DFT results

Within HSE06, the (100) surface plane of BiGaO3 in Pnma (film thickness 8.4 Å) is found to have an EA of 2.7 eV.
Within PBEsol, the (010) surface plane of Ga3Al2NP4 in Cm (film thickness 5.6 Å) is found to have an EA of 4.9 eV.
The (010) surface plane of Pb3S2Se in C2/c (film thickness 19.0 Å) was studied in sX-LDA, where its EA equals 4.4 eV.
Within vdW-DF2, an atomically thin sheet of MgSnGe2O6 in R3 (3-layer) (remark: doubtful) is found to have an EA of 3.1 eV.